r2SCAN meta-GGA predicts that Co2NbGa (Fm-3m) has an enthalpy of formation of -0.34 eV atom⁻¹.

r2SCAN+U predicts that Ba3ScTi2O8 (#164) has an enthalpy of formation of -3.30 eV atom⁻¹.

r2SCAN meta-GGA gives Ca3YS4 (#47) an enthalpy of formation of -2.40 eV atom⁻¹.

r2SCAN meta-GGA predicts that Y3Ag2Ga3 (#63) has an enthalpy of formation of -0.59 eV atom⁻¹.

r2SCAN+rVV10 gives C15H18O4S (#2) an enthalpy of formation of -0.21 eV atom⁻¹.

r2SCAN+rVV10 gives AgTe2 (#194) an enthalpy of formation of 0.01 eV atom⁻¹.

r2SCAN meta-GGA gives La5Rh2Ag2 (#64) an enthalpy of formation of -0.47 eV atom⁻¹.

r2SCAN+rVV10 gives RbHg2Br4 (#1) an enthalpy of formation of -0.90 eV atom⁻¹.

r2SCAN meta-GGA gives CaSc2MgAu4 (R-3m) an enthalpy of formation of -0.77 eV atom⁻¹.

r2SCAN meta-GGA gives CeRhPO (#129) an enthalpy of formation of -2.24 eV atom⁻¹.

r2SCAN meta-GGA predicts that Sc5Zr4Zn (#123) has an enthalpy of formation of -0.04 eV atom⁻¹.

r2SCAN meta-GGA gives VRh4Ga3 (P4/mmm) an enthalpy of formation of -0.67 eV atom⁻¹.

r2SCAN+U gives SrFeO2I (#12) an enthalpy of formation of -2.07 eV atom⁻¹.

r2SCAN meta-GGA gives Au4SnSb (F-43m) an enthalpy of formation of 0.09 eV atom⁻¹.

r2SCAN meta-GGA predicts that TiTaSi2Sb2 (#99) has an enthalpy of formation of -0.41 eV atom⁻¹.

r2SCAN meta-GGA predicts that Ba4GaNbO8 (#14) has an enthalpy of formation of -2.94 eV atom⁻¹.

r2SCAN meta-GGA predicts that RuNb3(PO4)6 (R3) has an enthalpy of formation of -2.45 eV atom⁻¹.

r2SCAN+rVV10 gives K3Tl2S4 (C2/c) an enthalpy of formation of -0.85 eV atom⁻¹.

r2SCAN meta-GGA gives Mg2TaNi3Bi3 (#9) an enthalpy of formation of -0.18 eV atom⁻¹.

r2SCAN+rVV10 predicts that Ba2Cu2As3 (#63) has an enthalpy of formation of -0.76 eV atom⁻¹.

r2SCAN meta-GGA gives CuAuAl (I4mm) an enthalpy of formation of -0.29 eV atom⁻¹.

r2SCAN meta-GGA predicts that Y3Rh3Zn (#63) has an enthalpy of formation of -0.81 eV atom⁻¹.

r2SCAN meta-GGA predicts that HfTiZnAl (#99) has an enthalpy of formation of -0.30 eV atom⁻¹.

r2SCAN meta-GGA predicts that ThIn (#57) has an enthalpy of formation of -0.42 eV atom⁻¹.